DFT results

r2SCAN gives vacancy-mediated migration of K in nickel monosilicide (space group Pnma) (Si-substitutional, in a pair with V_Si, axes chosen so that c > a > b) a Bader charge of K (in the lowest state) of 0.64 e, a magnetic moment of K (in the lowest state) of 0 μB, a relaxation volume (in the lowest state) of 12.3 Å³, a shortest K-Ni distance (in the lowest state) of 2.64 Å and a shortest K-Si distance (in the lowest state) of 2.81 Å.